HSE06 ΔSCF on r2SCAN+rVV10 geometries predicts that a surface O atom (bonded to 2 Zr, and to Hf of the adsorbate; 0.3 Å below the adsorbate-free surface's top heavy atom) beside the adsorbed product of the step O-H* + O-Hf(C5H5)(NMe2)2* → (O)2Hf(C5H5)(NMe2)* + HNMe2 (earlier: HfCp(NMe2)3 binds at O-H and loses NMe2 as HNMe2) on hydroxylated monoclinic ZrO2(-111) surface (4.5 bridging OH/nm²) (adsorbed at an areal density of 0.75/nm²) (remark: its lab check passed, but had no case like this; the product may have lower forms) has a core-level O 1s binding energy (from the vacuum level of the adsorbate-free surface, calibrated to one measured line) of 534.69 eV and a core-level O 1s binding-energy shift (relative to the substrate's own line) of 0.06 eV. HSE06-D3(BJ)//r2SCAN+rVV10 gives the etch step (*N)2(*NH)TiF + HF(g) + H2O(g) → (*N)2TiF2···*NH2 + H2O(g) (HF adding across the Ti-N back bond (to *NH), with H2O as the proton's relay; Ti in place of the reacting Si atom) on β-Si3N4(0001) slab capped with 6.0 NH2/nm² and 6.0 NH/nm² (in-plane cell area of 1.50 nm²) a calculated gap of the thin slab with its surface states (before the step) of 4.07 eV, a highest occupied level of the slab (before the step, relative to vacuum) of -5.10 eV, a lowest unoccupied level of the slab (before the step, relative to vacuum) of -1.03 eV, a calculated gap of the thin slab with its surface states (after the step, with any gaseous product gone) of 3.66 eV, a highest occupied level of the slab (after the step, with any gaseous product gone, relative to vacuum) of -5.25 eV and a lowest unoccupied level of the slab (after the step, with any gaseous product gone, relative to vacuum) of -1.59 eV. transition-state theory on r2SCAN-D4//PBE0-D3(BJ) gives the gas-phase reaction Ru(EtCp)2 + H2 → Ru(EtCp)H + EtCpH (remark: not checked against measurements; the saddle lies below the separated products; oxidative addition wasn't searched) a log10 of the rate per molecule in s⁻¹ under 100 Pa of the co-reactant (200 °C) of -26.8, a log10 of the rate per molecule in s⁻¹ under 100 Pa of the co-reactant (300 °C) of -20.1 and a log10 of the rate per molecule in s⁻¹ under 100 Pa of the co-reactant (400 °C) of -15.4. harmonic transition-state theory on RPBE//rev-vdW-DF2 gives the dissociation of adsorbed MoN into adsorbed Mo and N on Mo(111) a log10 of the forward rate constant in s⁻¹ (200 °C) of 4.5, a log10 of the forward rate constant in s⁻¹ (300 °C) of 6.0, a log10 of the forward rate constant in s⁻¹ (400 °C) of 7.0 and a log10 of the backward rate constant in s⁻¹ (300 °C, per site at unit coverages) of 4.3.